DFT results

r2SCAN predicts that orthorhombic intermetallic HfRh₅ (space group Cmmm) (biaxially strained by +1% in the (001) plane) has a longest Hf bond length in the first coordination shell of 2.796 Å and a lattice strain Δd/d0 of the (001) planes of -0.994 %.